Calculated properties

clean (100) surface of TiN, reaction RuCpEt(CO)2 → Ru(C5H5)Et(CO)* + CO* (RuCpEt(CO)2 = dicarbonyl(cyclopentadienyl)(ethyl)ruthenium) at a full inhibitor layer of butanethiol (bound by BuSH → C4H9S* + ½ H2; 5.6 per nm²), less one molecule per cell,, 1.78 nm² cell by r2SCAN+rVV10 (remark: not checked against measurements; a higher saddle may lie on the way; a spectator ligand has slipped on or left its metal; an unconfirmed saddle; its electronic state is in doubt; the inhibitors move aside, over an unknown barrier; the reference layer relaxed to a lower form) → E_a from the adsorbed state 2.95 eV
amorphous SiO2 with 4.1 OH per nm², reaction O-[C3H9Si]* + Cu(hfac)2 → O-Cu(hfac)* + [C3H9Si]hfac (Cu(hfac)2 = bis(hexafluoroacetylacetonato)copper) at a full inhibitor layer of (dimethylamino)trimethylsilane (bound by SiMe3(NMe2) + H* → SiC3H9* + C2H7N; 2.8 per nm²), 1.45 nm² cell by rev-vdW-DF2//r2SCAN+rVV10 (remark: not checked against measurements; crowded by its periodic images; one patch of a glass that a learned potential made; the slab has a lower form) → E_a from the adsorbed state 2.70 eV
amorphous HfO2 with 6.7 OH per nm², reaction O-H* + CoCp2 → O-Co(C5H5)* + CpH (CoCp2 = bis(cyclopentadienyl)cobalt), 1.19 nm² cell by optB88-vdW//r2SCAN+rVV10 (remark: r2SCAN+rVV10 missed its lab check on barriers; a spin crossing wasn't calculated; one patch of a glass that a learned potential made) → E_a from the adsorbed state 1.44 eV, apparent barrier (transition state vs. separated reactants) 0.28 eV
amorphous Si3N4 with surface densities of 4.3 NH2 and 4.3 NH per nm², reaction N-H* + HfCp(NMe2)3 → N-Hf(C5H5)(NMe2)2* + HNMe2 (HfCp(NMe2)3 = (cyclopentadienyl)tris(dimethylamido)hafnium), 1.16 nm² cell by rev-vdW-DF2//r2SCAN+rVV10 (remark: r2SCAN+rVV10 missed its lab check on barriers; a lower, reacted state exists; its edge-sharing tetrahedra may be unusually reactive; one patch of a glass that a learned potential made; the slab has a lower form) → E_a from the adsorbed state 0.66 eV
Si(100)-(2×1), with one NH2 and one H on each dimer, and every NH2 on the same side of the row, reaction N-H* + Hf(NEtMe)4 → N-Hf(NEtMe)3* + HNEtMe (Hf(NEtMe)4 = tetrakis(ethylmethylamido)hafnium), 1.18 nm² cell by optB88-vdW//r2SCAN+rVV10 (remark: r2SCAN+rVV10 missed its lab check on barriers; crowded by its periodic images) → E_a from the adsorbed state 0.34 eV, apparent barrier (transition state vs. separated reactants) -0.86 eV
Si0.5Ge0.5(100):OH,H with OH on Si and H on Ge in each dimer, alternating sides along the row, reaction O-H* + MoO2Cl2 → O-MoO2Cl* + HCl, 1.22 nm² cell by rev-vdW-DF2//r2SCAN+rVV10 (remark: r2SCAN+rVV10 missed its lab check on barriers; a lower, reacted state exists; one random arrangement of the alloy) → E_a from the adsorbed state 0.58 eV
AlN(0001), with NH2 on three in four of the top Al atoms and NH3 on the rest, carrying the product of Mo(cht)(CO)3 → Mo(cht)(CO)2* + CO, reaction Mo(cht)(CO)2* + H2 → Mo(cht)(CO)(H2)* + CO, 1.00 nm² cell by r2SCAN+rVV10 (remark: not checked against measurements; the ligand could probably leave far faster unaided; the polar slab has an unscreened field) → E_a from the adsorbed state 2.03 eV, apparent barrier (transition state vs. separated reactants) 1.95 eV
pristine Co(0001), reaction C2H3O2* + H2 → AcOH + H* at a full inhibitor layer of acetic acid (bound by AcOH → C2H3O2* + ½ H2; 6.8 per nm²), 1.47 nm² cell by optB88-vdW//r2SCAN+rVV10 (remark: r2SCAN+rVV10 missed its lab check on layers' densities and losses; includes a rearrangement of the surface) → E_a from the adsorbed state 0.27 eV